Relaxed structures from a DFT study of Sn on Ga's site at the As core of the Lomer edge dislocation in GaAs (F-43m)

They can include metastable forms and reference structures, such as a clean host or a free molecule. Learned potentials proposed many of the starting structures, and made any amorphous part.

The defect in the dipole's cell (As280Ga279Sn, charge +1), relaxed in r2SCAN:
560
Lattice="19.9079 -20.1493 -2.0116 19.9108 20.1493 1.9971 0 0 16.0337" pbc="T T T"
Ga 19.957 -18.006 -0.008
As 22.047 -16.566 -0.009
As 18.08 -16.513 -0.009
Ga 20.445 -12.25 -0.009
Ga 24.434 -12.286 -0.01
Ga 16.555 -12.14 -0.011
Ga 12.643 -11.936 -0.05
As 26.512 -10.886 -0.01
As 18.537 -10.752 -0.007
As 22.456 -10.813 -0.009
As 10.615 -10.661 -0.003
As 14.657 -10.66 -0.013
Ga 8.632 -6.667 -0.005
Ga 12.599 -6.666 -0.007
Ga 16.5 -6.558 -0.007
Ga 20.367 -6.475 -0.008
Ga 24.375 -6.472 -0.01
Ga 28.466 -6.383 -0.01
Ga 32.584 -6.383 -0.011
As 10.615 -5.358 -0.004
As 6.726 -5.22 -0.004
As 14.505 -5.22 -0.005
As 18.357 -5.034 -0.007
As 22.318 -5.028 -0.008
As 26.355 -4.979 -0.01
As 34.695 -4.979 -0.012
As 30.525 -4.859 -0.011
Ga 9.399 -1.236 -0.004
Ga 11.833 -1.236 -0.005
Ga 5.555 -0.821 -0.002
Ga 15.675 -0.82 -0.007
Ga 1.544 -0.743 -0.001
Ga 19.687 -0.743 -0.008
Ga 23.72 -0.703 -0.01
Ga 37.33 -0.702 -0.014
Ga 27.804 -0.64 -0.014
Ga 33.247 -0.64 -0.016
As 30.525 4.202 1.869
Ga 28.497 8.214 1.948
As 19.557 -19.405 1.997
Ga 18.312 -15.101 1.997
Ga 22.266 -15.144 1.996
As 20.339 -13.672 1.996
As 24.35 -13.739 1.995
As 16.5 -13.516 1.998
Ga 18.533 -9.358 1.998
Ga 22.455 -9.368 1.995
Ga 26.5 -9.397 1.994
Ga 10.615 -9.314 2.001
Ga 14.631 -9.319 1.998
As 8.604 -8.009 2.001
As 12.626 -8.009 1.999
As 16.583 -7.927 1.998
As 20.473 -7.899 1.996
As 24.464 -7.931 1.995
As 28.511 -7.879 1.994
Ga 10.615 -4.026 2
Ga 6.845 -3.859 2.001
Ga 14.386 -3.859 1.999
Ga 18.159 -3.622 1.997
Ga 22.126 -3.598 1.996
Ga 26.214 -3.527 1.994
Ga 34.837 -3.527 1.992
Ga 30.526 -3.369 1.993
As 8.792 -2.509 2
As 12.439 -2.511 2
As 5.121 -2.212 2.002
As 16.11 -2.211 1.998
As 20.048 -2.147 1.997
As 24.056 -2.119 1.995
As 36.995 -2.119 1.99
As 28.219 -2.03 1.994
As 32.832 -2.03 1.992
Ga 8.185 1.91 2.002
Ga 13.047 1.91 1.999
Ga 4.057 2.097 2.003
Ga 17.175 2.097 1.997
Ga 21.184 2.143 1.995
Ga 25.114 2.198 1.994
Ga 35.937 2.199 1.989
Ga 28.757 2.633 1.985
Ga 32.293 2.633 1.985
As 10.615 3.105 2
As 6.241 3.467 2.002
As 14.99 3.466 1.999
As 19.093 3.583 1.997
As 23.061 3.636 1.995
As 26.763 3.926 1.987
As 34.287 3.927 1.984
Ga 8.601 7.715 2.001
Ga 12.633 7.715 2
Ga 16.707 7.863 1.998
Ga 20.696 7.899 1.996
Ga 24.586 8.009 1.99
As 10.617 9.24 2
As 14.629 9.263 1.999
As 18.685 9.335 1.998
As 22.603 9.398 1.995
As 26.483 9.489 1.988
Ga 24.642 13.592 1.994
Ga 16.767 13.677 1.999
Ga 20.774 13.674 1.997
As 18.824 15.122 1.998
As 22.784 15.115 1.996
Ga 19.957 -18.006 4.002
As 22.047 -16.566 4
As 18.08 -16.513 4.002
Ga 20.445 -12.25 4.002
Ga 24.434 -12.286 3.999
Ga 16.554 -12.14 4.007
Ga 12.643 -11.937 4.048
As 26.512 -10.886 3.998
As 18.537 -10.752 4.002
As 22.456 -10.813 3.999
As 10.615 -10.661 4.004
As 14.657 -10.66 4.009
Ga 8.632 -6.667 4.007
Ga 12.599 -6.666 4.005
Ga 16.5 -6.558 4.003
Ga 20.367 -6.475 4.001
Ga 24.375 -6.472 3.999
Ga 28.466 -6.383 3.998
Ga 32.584 -6.384 3.997
As 10.615 -5.358 4.005
As 6.726 -5.22 4.005
As 14.505 -5.22 4.004
As 18.357 -5.034 4.001
As 22.318 -5.028 4
As 26.354 -4.979 3.998
As 34.696 -4.98 3.996
As 30.525 -4.859 3.997
Ga 9.399 -1.235 4.005
Ga 11.833 -1.236 4.004
Ga 5.555 -0.821 4.007
Ga 15.675 -0.821 4.002
Ga 1.545 -0.743 4.008
Ga 19.687 -0.743 4.001
Ga 23.719 -0.703 4
Ga 37.332 -0.703 3.995
Ga 27.801 -0.637 3.999
Ga 33.25 -0.636 3.997
As 7.75 0.53 4.006
As 13.481 0.53 4.003
As 3.678 0.695 4.008
As 17.552 0.695 4.001
As 21.583 0.744 4
As 25.617 0.816 4
As 35.435 0.816 3.995
As 29.281 1.329 3.998
As 31.77 1.329 3.997
Ga 10.616 4.631 4.004
Ga 6.406 4.908 4.006
Ga 14.827 4.907 4.003
Ga 18.875 5.005 4.001
Ga 22.829 5.048 4.001
Ga 26.626 5.276 3.998
Ga 34.425 5.275 3.996
Sn 30.524 5.585 3.995
As 8.582 6.212 4.005
As 12.65 6.211 4.004
As 16.79 6.41 4.003
As 20.802 6.477 4.001
As 24.64 6.633 3.999
As 28.381 6.922 3.998
As 32.668 6.92 3.997
Ga 10.617 10.743 4.005
Ga 14.642 10.752 4.004
Ga 18.687 10.78 4.002
Ga 22.608 10.791 4
Ga 26.51 10.829 3.999
As 16.678 12.218 4.003
As 24.558 12.223 3.999
As 12.63 12.27 4.004
As 20.668 12.25 4.001
Ga 22.983 16.527 4.001
Ga 19.016 16.552 4.002
As 21.094 18.002 4.001
As 19.557 -19.405 6.006
Ga 18.299 -15.097 6.007
Ga 22.261 -15.143 6.005
As 20.332 -13.674 6.005
As 24.348 -13.739 6.003
As 16.482 -13.519 6.009
Ga 18.534 -9.358 6.008
Ga 22.455 -9.368 6.004
Ga 26.5 -9.397 6.003
Ga 10.615 -9.318 6.017
Ga 14.635 -9.317 6.017
As 8.604 -8.011 6.011
As 12.626 -8.01 6.008
As 16.586 -7.925 6.009
As 20.473 -7.899 6.005
As 24.464 -7.931 6.003
As 28.511 -7.879 6.002
Ga 10.615 -4.025 6.009
Ga 6.845 -3.859 6.01
Ga 14.386 -3.859 6.008
Ga 18.159 -3.622 6.005
Ga 22.126 -3.598 6.004
Ga 26.214 -3.527 6.003
Ga 34.837 -3.527 6.001
Ga 30.526 -3.369 6.002
As 8.791 -2.509 6.008
As 12.439 -2.511 6.008
As 5.121 -2.212 6.011
As 16.11 -2.211 6.006
As 20.048 -2.147 6.005
As 24.056 -2.119 6.004
As 36.995 -2.119 5.999
As 28.219 -2.031 6.003
As 32.832 -2.031 6.001
Ga 8.185 1.91 6.01
Ga 13.047 1.91 6.007
Ga 4.058 2.097 6.012
Ga 17.175 2.097 6.006
Ga 21.184 2.143 6.005
Ga 25.115 2.198 6.006
Ga 35.937 2.199 6.001
Ga 28.758 2.633 6.01
Ga 32.293 2.632 6.009
As 10.616 3.106 6.009
As 6.242 3.466 6.01
As 14.99 3.466 6.007
As 19.094 3.583 6.006
As 23.061 3.636 6.006
As 26.763 3.927 6.01
As 34.287 3.926 6.008
Ga 8.601 7.715 6.009
Ga 12.633 7.715 6.008
Ga 16.707 7.863 6.007
Ga 20.697 7.899 6.006
Ga 24.587 8.009 6.008
Ga 28.498 8.213 6.047
As 10.617 9.241 6.009
As 14.629 9.263 6.008
As 18.685 9.335 6.007
As 22.604 9.398 6.004
As 26.484 9.489 6.01
Ga 24.642 13.592 6.004
Ga 16.767 13.676 6.007
Ga 20.774 13.674 6.006
As 18.824 15.121 6.006
As 22.784 15.115 6.005
As 30.526 4.202 6.122
Ga 19.955 -18.005 8.01
As 22.046 -16.566 8.009
As 18.077 -16.513 8.01
Ga 20.443 -12.25 8.01
Ga 24.433 -12.286 8.008
Ga 16.55 -12.139 8.013
Ga 12.636 -11.965 8.021
As 26.512 -10.886 8.007
As 18.535 -10.753 8.011
As 22.455 -10.814 8.008
As 10.615 -10.671 8.014
As 14.644 -10.673 8.013
Ga 8.632 -6.668 8.016
Ga 12.598 -6.667 8.013
Ga 16.501 -6.557 8.013
Ga 20.367 -6.475 8.009
Ga 24.375 -6.472 8.007
Ga 28.466 -6.383 8.006
Ga 32.584 -6.384 8.005
As 10.615 -5.358 8.013
As 6.726 -5.22 8.014
As 14.505 -5.221 8.012
As 18.358 -5.033 8.01
As 22.318 -5.028 8.008
As 26.355 -4.979 8.007
As 34.695 -4.979 8.005
As 30.525 -4.859 8.006
Ga 9.399 -1.236 8.013
Ga 11.833 -1.236 8.012
Ga 5.555 -0.821 8.015
Ga 15.676 -0.821 8.011
Ga 1.544 -0.743 8.016
Ga 19.687 -0.743 8.01
Ga 23.72 -0.703 8.009
Ga 37.331 -0.703 8.004
Ga 27.804 -0.64 8.011
Ga 33.247 -0.64 8.009
As 7.75 0.53 8.015
As 13.481 0.53 8.011
As 3.678 0.695 8.016
As 17.553 0.695 8.01
As 21.583 0.744 8.009
As 25.618 0.814 8.01
As 35.434 0.815 8.004
As 29.279 1.32 8.018
As 31.772 1.319 8.017
Ga 10.616 4.631 8.013
Ga 6.404 4.908 8.015
Ga 14.829 4.908 8.011
Ga 18.879 5.006 8.01
Ga 22.843 5.051 8.011
Ga 26.668 5.303 8.015
Ga 34.383 5.302 8.012
As 8.582 6.212 8.014
As 12.65 6.211 8.012
As 16.793 6.41 8.011
As 20.809 6.475 8.01
As 24.658 6.63 8.009
As 28.503 6.84 8.017
As 32.548 6.84 8.015
Ga 10.617 10.743 8.013
Ga 14.642 10.752 8.012
Ga 18.686 10.78 8.011
Ga 22.608 10.792 8.01
Ga 26.506 10.832 8.018
As 16.678 12.218 8.012
As 24.555 12.225 8.01
As 12.63 12.27 8.013
As 20.668 12.251 8.01
Ga 22.983 16.527 8.01
Ga 19.016 16.552 8.011
As 21.094 18.002 8.009
Ga 30.525 5.615 8.062
As 19.557 -19.405 10.014
Ga 18.297 -15.096 10.013
Ga 22.261 -15.143 10.013
As 20.331 -13.674 10.013
As 24.348 -13.739 10.012
As 16.48 -13.52 10.015
Ga 18.533 -9.358 10.014
Ga 22.455 -9.368 10.012
Ga 26.5 -9.397 10.011
Ga 10.615 -9.323 10.017
Ga 14.631 -9.324 10.015
As 8.604 -8.013 10.018
As 12.625 -8.013 10.016
As 16.582 -7.928 10.015
As 20.472 -7.899 10.013
As 24.464 -7.932 10.011
As 28.511 -7.879 10.01
Ga 10.615 -4.025 10.017
Ga 6.845 -3.859 10.018
Ga 14.386 -3.859 10.016
Ga 18.159 -3.621 10.013
Ga 22.127 -3.598 10.013
Ga 26.214 -3.527 10.012
Ga 34.837 -3.528 10.011
Ga 30.526 -3.369 10.01
As 8.791 -2.509 10.017
As 12.44 -2.511 10.017
As 5.121 -2.212 10.02
As 16.11 -2.211 10.015
As 20.048 -2.146 10.014
As 24.056 -2.12 10.013
As 36.994 -2.12 10.008
As 28.219 -2.033 10.015
As 32.832 -2.033 10.013
Ga 8.185 1.91 10.019
Ga 13.047 1.91 10.015
Ga 4.057 2.097 10.02
Ga 17.176 2.097 10.014
Ga 21.185 2.144 10.013
Ga 25.12 2.202 10.014
Ga 35.932 2.202 10.008
Ga 28.786 2.675 10.013
Ga 32.265 2.674 10.012
As 10.616 3.106 10.017
As 6.241 3.466 10.019
As 14.991 3.466 10.016
As 19.094 3.583 10.014
As 23.063 3.635 10.014
As 26.765 3.928 10.014
As 34.285 3.927 10.012
As 30.526 4.266 10.024
Ga 8.601 7.715 10.018
Ga 12.633 7.715 10.017
Ga 16.708 7.863 10.015
Ga 20.699 7.899 10.014
Ga 24.591 8.01 10.014
Ga 28.505 8.184 10.021
As 10.617 9.24 10.017
As 14.629 9.263 10.016
As 18.686 9.335 10.015
As 22.606 9.396 10.013
As 26.496 9.476 10.014
Ga 24.641 13.593 10.014
Ga 16.767 13.677 10.016
Ga 20.774 13.674 10.015
As 18.824 15.122 10.015
As 22.783 15.116 10.014
Ga 19.955 -18.005 12.018
As 22.046 -16.566 12.017
As 18.077 -16.513 12.017
Ga 20.443 -12.25 12.017
Ga 24.433 -12.286 12.016
Ga 16.55 -12.139 12.016
Ga 12.636 -11.965 12.01
As 26.512 -10.886 12.015
As 18.535 -10.753 12.018
As 22.455 -10.813 12.016
As 10.615 -10.671 12.02
As 14.645 -10.673 12.017
Ga 8.632 -6.668 12.02
Ga 12.598 -6.667 12.018
Ga 16.501 -6.557 12.017
Ga 20.367 -6.475 12.017
Ga 24.375 -6.473 12.015
Ga 28.467 -6.384 12.015
Ga 32.584 -6.384 12.014
As 10.615 -5.358 12.021
As 6.726 -5.22 12.022
As 14.505 -5.221 12.02
As 18.357 -5.033 12.017
As 22.318 -5.028 12.017
As 26.354 -4.981 12.015
As 34.696 -4.982 12.013
As 30.525 -4.86 12.014
Ga 9.399 -1.235 12.021
Ga 11.833 -1.236 12.021
Ga 5.555 -0.821 12.024
Ga 15.676 -0.82 12.019
Ga 1.544 -0.742 12.025
Ga 19.688 -0.742 12.018
Ga 23.721 -0.702 12.016
Ga 37.33 -0.702 12.012
Ga 27.811 -0.628 12.015
Ga 33.241 -0.628 12.013
As 7.75 0.53 12.023
As 13.481 0.53 12.02
As 3.678 0.695 12.025
As 17.553 0.695 12.018
As 21.583 0.744 12.017
As 25.618 0.814 12.017
As 35.434 0.815 12.011
As 29.281 1.335 12.015
As 31.77 1.335 12.013
Ga 10.616 4.631 12.021
Ga 6.404 4.909 12.023
Ga 14.829 4.908 12.02
Ga 18.88 5.006 12.018
Ga 22.844 5.052 12.017
Ga 26.674 5.307 12.015
Ga 34.377 5.307 12.012
Ga 30.526 5.583 12.013
As 8.582 6.212 12.022
As 12.65 6.211 12.021
As 16.793 6.41 12.02
As 20.81 6.475 12.018
As 24.66 6.63 12.016
As 28.513 6.836 12.015
As 32.539 6.837 12.013
Ga 10.617 10.743 12.021
Ga 14.642 10.752 12.02
Ga 18.687 10.78 12.019
Ga 22.609 10.792 12.016
Ga 26.51 10.825 12.016
As 16.678 12.217 12.02
As 24.559 12.222 12.016
As 12.63 12.27 12.021
As 20.669 12.25 12.018
Ga 22.983 16.528 12.018
Ga 19.016 16.552 12.019
As 21.093 18.003 12.018
As 19.557 -19.405 14.022
Ga 18.299 -15.097 14.02
Ga 22.262 -15.143 14.021
As 20.332 -13.673 14.021
As 24.348 -13.739 14.02
As 16.482 -13.519 14.021
Ga 18.534 -9.358 14.021
Ga 22.455 -9.368 14.02
Ga 26.5 -9.397 14.019
Ga 10.615 -9.319 14.017
Ga 14.635 -9.316 14.013
As 8.604 -8.011 14.026
As 12.626 -8.011 14.023
As 16.586 -7.925 14.021
As 20.473 -7.899 14.021
As 24.464 -7.931 14.02
As 28.511 -7.879 14.019
Ga 10.615 -4.025 14.025
Ga 6.845 -3.859 14.025
Ga 14.386 -3.859 14.024
Ga 18.159 -3.622 14.021
Ga 22.127 -3.598 14.021
Ga 26.214 -3.527 14.018
Ga 34.837 -3.527 14.016
Ga 30.526 -3.369 14.018
As 8.791 -2.509 14.025
As 12.44 -2.511 14.025
As 5.121 -2.212 14.028
As 16.11 -2.211 14.023
As 20.048 -2.147 14.022
As 24.056 -2.12 14.02
As 36.994 -2.12 14.015
As 28.219 -2.033 14.016
As 32.832 -2.033 14.014
Ga 8.185 1.91 14.027
Ga 13.047 1.91 14.024
Ga 4.057 2.097 14.029
Ga 17.176 2.098 14.022
Ga 21.185 2.144 14.021
Ga 25.12 2.202 14.019
Ga 35.932 2.203 14.014
Ga 28.786 2.675 14.016
Ga 32.266 2.674 14.014
As 10.615 3.106 14.025
As 6.241 3.467 14.027
As 14.99 3.466 14.024
As 19.094 3.583 14.022
As 23.063 3.635 14.021
As 26.765 3.928 14.016
As 34.286 3.928 14.014
As 30.526 4.266 14.002
Ga 8.601 7.716 14.026
Ga 12.633 7.715 14.025
Ga 16.708 7.863 14.024
Ga 20.699 7.899 14.021
Ga 24.591 8.01 14.018
Ga 28.505 8.184 14.009
As 10.617 9.241 14.026
As 14.629 9.263 14.024
As 18.686 9.335 14.023
As 22.606 9.397 14.02
As 26.496 9.476 14.018
Ga 24.641 13.593 14.018
Ga 16.768 13.676 14.024
Ga 20.774 13.674 14.022
As 18.824 15.121 14.023
As 22.783 15.116 14.021
As 7.75 0.53 16.031
As 13.48 0.53 16.028
As 3.678 0.695 16.033
As 17.552 0.695 16.026
As 21.583 0.744 16.025
As 25.618 0.814 16.024
As 35.434 0.815 16.018
As 29.279 1.32 16.01
As 31.772 1.321 16.01
Ga 10.616 4.631 16.03
Ga 6.404 4.909 16.031
Ga 14.829 4.908 16.028
Ga 18.879 5.006 16.026
Ga 22.842 5.052 16.024
Ga 26.667 5.302 16.015
Ga 34.384 5.303 16.013
Ga 30.526 5.616 15.963
As 8.582 6.212 16.03
As 12.65 6.211 16.029
As 16.792 6.41 16.028
As 20.809 6.476 16.026
As 24.658 6.63 16.022
As 28.502 6.839 16.013
As 32.549 6.84 16.011
Ga 10.617 10.743 16.03
Ga 14.642 10.752 16.029
Ga 18.686 10.78 16.027
Ga 22.608 10.792 16.023
Ga 26.506 10.832 16.014
As 16.678 12.217 16.029
As 24.555 12.225 16.022
As 12.63 12.271 16.029
As 20.668 12.251 16.026
Ga 22.983 16.527 16.026
Ga 19.016 16.552 16.027
As 21.094 18.002 16.026
